Simulation summary

bare W(110), reaction Hf(NMe2)4 → Hf(NMe2)3* + NMe2* (Hf(NMe2)4 = tetrakis(dimethylamido)hafnium) at a full inhibitor layer of 1-octanethiol (bound by OctSH → C8H17S* + ½ H2; 6.1 per nm²), less one molecule per cell,, 1.48 nm² cell; r2SCAN+rVV10 (remark: not checked against measurements; from a constrained structure, not a true saddle; the inhibitors move aside, over an unknown barrier); saddle-point energy relative to the isolated reactants: 6.26 eV; E_a from the adsorbed state: 6.84 eV; transition-state energy difference between the inhibited and uninhibited surfaces (inhibited − uninhibited, each at its best site): 9.85 eV
hydroxylated rutile SnO2(110), with 4.7 terminal OH and 4.7 bridging OH per nm², reaction O-H* + Ru(tmm)(CO)3 → O-Ru(CO)3(tmm·H)* (Ru(tmm)(CO)3 = tricarbonyl(trimethylenemethane)ruthenium) at a full inhibitor layer of (dimethylamino)trimethylsilane (bound by SiMe3(NMe2) + H* → SiC3H9* + C2H7N; 2.3 per nm²), less one molecule per cell,, slab cell with a surface area of 1.29 nm²; HSE06-D3(BJ)//r2SCAN+rVV10 (remark: not checked against measurements; sensitive to the slab's thickness); saddle-point energy relative to the isolated reactants: 0.68 eV; E_a from the adsorbed state: 1.44 eV; transition-state energy difference between the inhibited and uninhibited surfaces (inhibited − uninhibited, each at its best site): 0.03 eV; reaction energy to the adsorbed products, relative to the separated reactants: -0.57 eV
a-HfO2 (6.7 OH/nm²), reaction [C2H3O2]* + HfCpCl3 → Cl* + [C2H3O2]Hf(C5H5)Cl2* (HfCpCl3 = trichloro(cyclopentadienyl)hafnium) at a full inhibitor layer of acetic acid (bound by AcOH + OH* → C2H3O2* + H2O; 6.7 per nm²), less one molecule per cell,, slab cell with a surface area of 1.19 nm²; r2SCAN+rVV10 (remark: not checked against measurements; an unconfirmed saddle; one patch of a glass that a learned potential made; other bonds change too); saddle-point energy relative to the isolated reactants: 0.07 eV; E_a from the adsorbed state: 1.21 eV
Ru(0001), with a quarter layer of O in hcp hollows (2×2), reaction HfCp(NMe2)3 → Hf(C5H5)(NMe2)2* + NMe2* (HfCp(NMe2)3 = (cyclopentadienyl)tris(dimethylamido)hafnium), 1.01 nm² cell; optB88-vdW//r2SCAN+rVV10 (remark: r2SCAN+rVV10 missed its lab check on barriers; crowded by its periodic images); saddle-point energy relative to the isolated reactants: -1.74 eV